Q: What does HSE06+BSE give for Ba2TeSe2 (I4/mmm)?
A: The median energy of the optical transitions is 4.384 eV.

Task: estimate the DFT-PBEsol result for LaHfSbO$_{6}$ (P312) (-0.5% biaxial strain in the (11-20) plane).
Answer: median energy of the optical transitions 8.481 eV, energy relative to the unstrained cell 0.505 meV/atom and mean in-plane stress, positive in tension -0.950 GPa

Task: estimate the TASK result for YbFCl (P4/nmm) (remark: 4f levels left out).
Answer: median energy of the optical transitions 13.13 eV

Task: estimate the LAK result for Ag$_{2}$GaAsSe$_{4}$ (I$\bar{4}$).
Answer: median energy of the optical transitions 3.540 eV

Task: estimate the DFT-PBEsol result for Sr$_{2}$Al$_{2}$O$_{5}$ (P4/mmm).
Answer: median energy of the optical transitions 9.796 eV

Q: What does TASK give for AsF3 (Ama2)?
A: The median energy of the optical transitions is 11.64 eV.

Task: estimate the SCAN result for cubic Ag$_{3}$PO$_{4}$.
Answer: median energy of the optical transitions 8.120 eV

Task: estimate the DFT-r2SCAN result for K2PdH3Cl (Amm2).
Answer: median energy of the optical transitions 6.943 eV

Q: What does DFT-HSE06 give for Li$_{2}$CdSiS$_{2}$Se$_{2}$ (Cc)?
A: The median energy of the optical transitions is 7.397 eV.

Task: estimate the G0W0+BSE result for Pb2YSbO6 (Fm-3m) (on the lattice of Ba2YSbO6).
Answer: median energy of the optical transitions 4.774 eV

Q: What does OFR2 give for ScB$_{3}$N$_{4}$ (Amm2) (Ima2 order)?
A: The median energy of the optical transitions is 5.482 eV.

Task: estimate the DFT-r2SCAN result for ordered Zn$_{2}$Sn$_{0.5}$Ge$_{0.5}$O$_{4}$ (C2/m).
Answer: median energy of the optical transitions 9.739 eV

Task: estimate the HSE06+BSE result for Tl$_{2}$SnH$_{5}$F (I4mm).
Answer: median energy of the optical transitions 5.102 eV

Task: estimate the rev-vdW-DF2 result for ZrS2O6 (P-3m1).
Answer: median energy of the optical transitions 7.357 eV

Task: estimate the DFT (LDA) result for MgCu$_{2}$GeSe$_{4}$ (I$\bar{4}$).
Answer: median energy of the optical transitions 2.348 eV

Task: estimate the DFT-PBEsol result for AgH$_{2}$OCl (Pmma) (+1% biaxial strain in the (001) plane).
Answer: median energy of the optical transitions 8.148 eV, energy relative to the unstrained cell 0.168 meV/atom and mean in-plane stress, positive in tension 0.317 GPa

Task: estimate the rev-vdW-DF2 result for Hg4Se3S (Cm).
Answer: median energy of the optical transitions 3.452 eV, energy relative to the Pm order 0.312 meV/atom and hole mass (harmonic mean over directions) 0.622 m_e

Q: What does DFT-r2SCAN give for BaLuCuS$_{3}$ (Cmcm)?
A: The median energy of the optical transitions is 6.121 eV.

Task: estimate the DFT-r2SCAN result for Cu$_{2}$CoI$_{4}$ (Fmm2) (+2.25% biaxial strain in the (001) plane) (remark: doubtful: two programs disagree under PBEsol).
Answer: median energy of the optical transitions 5.400 eV

Task: estimate the DFT-PBEsol result for HfTeF$_{2}$ (Pmmn).
Answer: median energy of the optical transitions 3.731 eV

Task: estimate the rev-vdW-DF2 result for SO2 (P42/mbc).
Answer: median energy of the optical transitions 7.974 eV

Task: estimate the SCAN result for SrSbAsO$_{6}$ (P312) (+4.5% shear strain between [1-100] and [0001]).
Answer: median energy of the optical transitions 10.52 eV

Task: estimate the DFT-HSE06 result for AgInTe2 (Pca21).
Answer: median energy of the optical transitions 3.601 eV

Task: estimate the DFT-r2SCAN result for ordered Tl$_{2}$Cd$_{0.5}$Hg$_{0.5}$Se$_{2}$ (P2/m).
Answer: median energy of the optical transitions 3.581 eV